crystal, symmetry, case, theory, remark, result
pyrite-type SnO2, -, "Sn-site Ir, substituted fraction x = 1/8", r2SCAN, -, net μ_spin per cell 0.999 μB; maximum spin magnetic moment on a single atom 0.635 μB
Cd4Al3GaAs4S4, #160, -, SevenNet-0 (machine-learned potential), -, G_Hill 18.31 GPa; polycrystalline Young's modulus (Hill) 49.41 GPa; C11 79.60 GPa; C12 35.89 GPa; C13 39.38 GPa; C33 110.4 GPa
Hf5RhSb2, #140, -, PBEsol, without LO-TO splitting, highest Γ-point phonon frequency 239 cm-1
Ba2IrPdIn4, Amm2, "(110) surface, 9.8 Å film", r2SCAN, -, density of states N(E) averaged over approximately EF ± 0.2 eV 0.564 states/eV per atom
Ge2BiSbTe6, #8, -, PBEsol, -, E_f -0.09 eV atom⁻¹
La3CrAlS7, #173, "S-site Cl (site 1 of 3), substituted fraction x = 1/14", PBEsol, "doubtful: the moment doesn't fit the electron count, so bands are partly filled on this k-mesh", net μ_spin per cell 7.5 μB; maximum spin magnetic moment on a single atom 2.961 μB
V2CS, #166, "neutral missing vanadium atom, supercell of 28 atoms", r2SCAN, -, mean radial shift ⟨Δr⟩ of the defect's first neighbours (negative if inward) 0.039 Å; maximum displacement of a host atom from its unrelaxed position 0.147 Å
BaGa4O7, #15, "neutral missing Ga atom (site 2 of 2), supercell of 24 atoms", LDA, -, net μ_spin per cell 3 μB; maximum spin magnetic moment on a single atom 0.656 μB